compound; system; method; remark; binding energy (positive if bound) relative to interstitial H 6.5 Å into the amorphous Al2O3 (Fermi level at the VBM of monolayer MoS2) [eV]; binding energy (positive if bound) relative to interstitial H 6.5 Å into the amorphous Al2O3 (Fermi level at mid-gap of monolayer MoS2) [eV]; binding energy (positive if bound) relative to interstitial H 6.5 Å into the amorphous Al2O3 (Fermi level at the CBM of monolayer MoS2) [eV]
O dangling bond (back-bonded to two Al atoms) with added H near the amorphous Al2O3/monolayer MoS2 interface; 0.9 Å into the amorphous Al2O3 from interface 2; r2SCAN+rVV10; "one site in one model; a lower structure may be missing; not checked against measurements"; 0.52; 0.52; 0.52